First-principles data

TiCrC2 (R-3m) (+0.8% biaxial strain in the (11-20) plane) was studied in SevenNet-l3i5 (machine-learned potential), where its E_strained − E_unstrained equals 1.536 meV atom⁻¹ and its mean in-plane stress σ∥ (positive = tensile) equals 3.315 GPa.
Within vdW-DF-cx, rhombohedral ordered MnPS1.5Se1.5 (R3, rhombohedral) (remark: doubtful) is found to have a mh* (harmonic average over directions) of 1.149 m_e.
Within DFT-LDA, trigonal PbSi5 (P3m1, trigonal) is found to have an atomic volume of 23 A^3/atom.
Within MACE-MPA-0+D3(BJ) (machine-learned potential), cubic TiNiGe (F-43m, cubic) (on the lattice of TiNiSn) is found to have a bulk elastic modulus of 76 GPa.
monoclinic WZr3Si2Ge2 (Pm, monoclinic) was studied in SevenNet-0 (machine-learned potential), where its formation energy from the elements equals -0.6 eV/atom.
tetragonal KGdIr2Se6 (P4/mmm, tetragonal) (on the lattice of KGdIr2S6) was studied in GGA-PBE, where its near-Fermi-level density of states (DOS, window half-width ≈ 0.2 eV) equals 0.602 states/eV per atom and its degree of spin polarisation around EF equals -1.85 %.
orthorhombic Al6PAs3Sb2 (Pmm2, orthorhombic) (-1.2% uniaxial strain along [010]) was studied in MACE-MPA-0+D3(BJ) (machine-learned potential), where its E_strained − E_unstrained equals 0.894 meV atom⁻¹ and its uniaxial normal stress (compression negative) equals -0.993 GPa.
monoclinic CrMoB8 (C2/m, monoclinic) (on the lattice of CrMnB8) was studied in r²SCAN, where its computed Eg equals 0.0 eV.